First-principles data

Calculations on LaTaNbRu3 [I4/mmm] with DFT (PBEsol) yield a density of states within about 0.4 eV of the Fermi energy of 0.648 states/eV per atom, a G_VRH of 67.48 GPa, a Hill Young's modulus EH of 178.8 GPa, a maximum phonon frequency at Γ (simulation cell) of 239.7 cm^-1, a Poisson's ratio (Voigt–Reuss–Hill average) of 0.325 and a polycrystalline longitudinal sound velocity of 4.792 km/s. Calculations on LaIn2BiTe3S [Pm] with PET-OMat-S (machine-learned potential) (remark: doubtful: the cell and its end members may not have kept one structure) yield a mixing energy relative to LaIn2BiTe4 and LaIn2BiS4 in the P2/m structure of 26.22 meV/atom. With DFT (r2SCAN), we obtain for Nb3W5 [Pmm2] a computed E_gap of 0.00 eV. Calculations on ordered Sc0.6Ga0.2Al0.2N [R3m] (+3% strain along [0001], no Poisson relaxation) with DFT (PBEsol) yield a lowest zone-center optical phonon frequency (negative if imaginary) of 60.02 cm^-1, a mean high-frequency relative permittivity of 6.484, a static refractive index n(0) averaged over directions of 2.546 and a ne − no of -0.068. With HISS, we obtain for CoGe2 [Cmce] ([001], [100] shear strain component = +5.4%) a computed E_gap of 0.00 eV. In the lab, unstrained CoGe2 (phase not stated) shows a band gap of 0 eV (metallic, no gap). Calculations on In5Al2As5Bi2 [R3m] with hybrid DFT (HSE06) yield a computed E_gap of 0.00 eV. Calculations on beta-cristobalite SiO2 [I-42d] (+1% strain applied along the [110] axis) with DFT (r2SCAN) yield an a-axis length of 4.994 angstrom, a cell parameter along the c axis of 7.311 angstrom, a ρ of 2.189 g/cc, a mean nearest-neighbour distance of 1.613 angstrom, a minimum distance from Si to its nearest neighbors of 1.613 angstrom and a first-shell Si bond distance (max.) of 1.613 angstrom. Experiment gives unstrained SiO2 (phase not stated) a density of 2.65 g/cm³ (crystalline). Experiment gives unstrained SiO2 (β-cristobalite, I-42d) a = 5.07, c = 7.17 Å. With PET-OMat-S+D3(BJ) (machine-learned potential), we obtain for BeZn3S2TeSe [Amm2] a formation energy per atom of -0.69 eV atom⁻¹.